Computed values

formula	symmetry	case	theory	remark	CBM depth below vacuum [eV]
monoclinic Hf₂ZrSnS₈	C2/m	freestanding sheet, 2 layers	r²SCAN+D3(BJ)	-	5.6
1T-VBr₂	-	freestanding sheet, 1 layer	MS0	not the ground state	2.6
rhombohedral PbAt₂	R3̄m	freestanding sheet, 3 layers	rev-vdW-DF2	-	4.2
ordered Mg₀.₂Cd₀.₈O	-	slab model of the (001) surface, about 9 Å thick, with Zn for the outermost Cd	DFT (PBEsol)	-	5.1
orthorhombic BiSbTe₃	Pmn2₁	freestanding sheet, 2 layers	TM	-	4.1
orthorhombic Cu₂CdGeSe₄(110) surface	-	10.4 Å film	r²SCAN+rVV10	-	4.0
orthorhombic SrCa₂Te₃(010) surface	Immm	6.4 Å film	HSE06 hybrid DFT	-	2.4
monoclinic PbSnS₂(010) surface	C2/m	10.3 Å film	HSE06 hybrid DFT	-	4.0
rhombohedral ordered Cd₀.₂Zn₀.₈Se₀.₂Te₀.₈(112̄0) surface	R3m	6.4 Å film	HSE06 hybrid DFT	-	3.3
monoclinic Gd₂Ge₂O₇(110) surface	C2/m	16.6 Å film	r2SCAN meta-GGA	-	2.6
PbMn₂Br₆	-	freestanding sheet	r2SCAN meta-GGA	-	3.7
AuCoF6	-	neutral F vacancy (site 2 of 3) in a sheet, 32-atom cell	HSEsol	doubtful	7.4
Hf2Ti2SnS10	C2/m	sheet, 2 layers	SOGGA	-	5.7
monoclinic BaAg₂SiSe₂Te₂(100) surface	C2	11.0 Å film	TASK	doubtful: the cells may differ in a second way, such as a distortion that only some of them made, so their differences needn't come from the stated change	3.0
trigonal ULa₂O₆(112̄0) surface	P3̄m1	3.9 Å film	HSE06 hybrid DFT	-	2.2
tetragonal Li₂AgAsS₄(100) surface	I4̄2m	13.9 Å film	DFT (PBEsol)	-	4.6
orthorhombic Ag₂GeSSe₂(100) surface	Cmc2₁	12.1 Å film	vdW-DF3-opt2	-	4.9
Hg3ZnTe4	I-42m	(100) surface, 12.8 Å film	HSE06 hybrid DFT	-	3.9
monoclinic AgZnGaS₃(010) surface	Cm	3.8 Å film	r2SCAN meta-GGA	-	3.4
rhombohedral Cs₅CuSb₂(112̄0) surface	R3̄m	9.5 Å film	MVS	-	1.3
monoclinic ordered In₀.₂₅Al₀.₇₅P(010) surface	Cm	3.9 Å film	HISS	-	3.4
orthorhombic SrS₃(100) surface	Aea2	6.7 Å film	DFT-LDA	-	3.8
monoclinic MgWO₄(001) surface	-	7.4 Å film	PBE0@PBE	-	3.2
hexagonal YScCSe(112̄0) surface	P6₃mc	5.4 Å film	r2SCAN meta-GGA	-	3.2
BaCu2HfSe4	I222	(010) surface, 11.5 Å film	r2SCAN meta-GGA	-	3.9
tetragonal CdZn₂STe₂(100) surface	I4̄m2	6.3 Å film	r2SCAN meta-GGA	-	3.9
Ag2HgGeSSe3	Cm	(010) surface, 4.1 Å film	HSE06 hybrid DFT	-	3.6
SrSiAs₂	-	slab model of the (110) surface, about 10 Å thick (on the ordered crystal's own axes)	HSE12	-	2.8
monoclinic MgBrAt	C2/m	freestanding sheet, 2 layers	HSEsol	-	2.7
monoclinic ordered Ga₂Se₁.₅Te₁.₅(010) surface	Cm	6.1 Å film	r2SCAN meta-GGA	-	4.0
rhombohedral RaGa₂Br₆	R3	freestanding sheet, 1 layer	mTASK	-	2.3
orthorhombic SrMg₂O₃(010) surface	Immm	6.2 Å film	DFT (PBEsol)	-	1.9